Calculated properties

[MACE-MPA-0 (machine-learned potential)] NbSi2C3 (#186) (remark: without LO-TO splitting): top zone-centre optical mode = 703 cm^-1
[optB88-vdW+U] CdZn5SSe5 (Cm), +3.6% shear strain between [001] and [010]: calculated energy band gap = 1.3 eV
[r²SCAN] intermetallic Sc2IrCu (#225): E_f = -0.8 eV atom⁻¹
[LDA] barium indium telluride BaIn2Te4 (#97): mean atomic volume = 35 Å³ per atom
[LDA] Sc3AsS2Se4 (#8) (remark: doubtful): directional harmonic mean hole mass ⟨1/mh*⟩⁻¹ = 0.694 m_e
[GGA-PBEsol] intermetallic HfNi4Ga (#65): room-temperature resistivity = 16 uOhm cm
[GGA-PBEsol] gallium tantalum oxide GaTaO4 (#65): E_f = -2.5 eV atom⁻¹
[PET-OMat-S+D3(BJ) (machine-learned potential)] Cd3Be2SeTe4 (I-4m2): min. optical phonon freq. at Γ (imag. as negative) = 19.36 cm^-1
[GGA-PBEsol] In4GaP3Sb2 (R3m), at 2 GPa: min. optical phonon freq. at Γ (imag. as negative) = 24.69 cm^-1
[LDA] LaBrI2 (Cmcm): calculated energy band gap = 2.3 eV
[r²SCAN] B1 GaN: crystallographic density Dx = 7.376 g/cm³, mean nearest-neighbor separation = 2.112 Å, unit cell dimension a = 4.225 Å, shortest Ga–X distance (X any atom) = 2.112 Å; vs observed: GaN (P63mc): density = 6.15 g/cm³ (298 K)
[PET-OMat-S (machine-learned potential)] ordered Ba0.25Sr0.75HgIn (#6) (remark: without LO-TO splitting): top zone-centre optical mode = 125 cm^-1